First-principles data

r2SCAN+rVV10 gives a tetragonal BaTiO3(001) thin film (space group P4mm) with rhodium (001) top and bottom electrodes shorted together (16 cation planes thick, ending in TiO2 below and BaO above, fcc Rh strained to fit the film, abrupt single-domain model, polarized toward the top interface, planes counted from the interface that the polarization points away from) (remark: not checked against measurements) an average atoms-in-molecules (AIM) charge per cation in cation layer 13 of 2.28 e, an average atoms-in-molecules (AIM) charge per cation in cation layer 14 of 1.57 e, an average atoms-in-molecules (AIM) charge per cation in cation layer 15 of 2.27 e and an average atoms-in-molecules (AIM) charge per cation in cation layer 16 of 1.52 e. r2SCAN+rVV10 predicts that a tetragonal BaTiO3(001) thin film (space group P4mm) with platinum (001) top and bottom electrodes shorted together (17 cation planes thick, ending in BaO, at -1% biaxial strain, fcc Pt strained to fit the film, abrupt single-domain model, planes counted from the interface that the polarization points away from) (remark: not checked against measurements) has an average atoms-in-molecules (AIM) charge per cation in cation layer 13 of 1.56 e, an average atoms-in-molecules (AIM) charge per cation in cation layer 14 of 2.28 e, an average atoms-in-molecules (AIM) charge per cation in cation layer 15 of 1.56 e, an average atoms-in-molecules (AIM) charge per cation in cation layer 16 of 2.26 e and an average atoms-in-molecules (AIM) charge per cation in cation layer 17 of 1.54 e. r2SCAN+rVV10 predicts that a tetragonal PbTiO3(001) thin film (space group P4mm) with platinum (001) top and bottom electrodes shorted together (13 cation planes thick, ending in TiO2, fcc Pt strained to fit the film, abrupt single-domain model, planes counted from the interface that the polarization points away from) (remark: not checked against measurements) has an average atoms-in-molecules (AIM) charge per cation in cation layer 13 of 2.12 e. r2SCAN+rVV10 gives a tetragonal KNbO3(001) thin film (space group P4mm) with aluminum (001) top and bottom electrodes shorted together (17 cation planes thick, ending in KO, fcc Al strained to fit the film, abrupt single-domain model, planes counted from the interface that the polarization points away from) (remark: not checked against measurements; an electrode reconstructed) an average atoms-in-molecules (AIM) charge per cation in cation layer 13 of 0.83 e, an average atoms-in-molecules (AIM) charge per cation in cation layer 14 of 2.84 e, an average atoms-in-molecules (AIM) charge per cation in cation layer 15 of 0.83 e, an average atoms-in-molecules (AIM) charge per cation in cation layer 16 of 2.83 e and an average atoms-in-molecules (AIM) charge per cation in cation layer 17 of 0.78 e.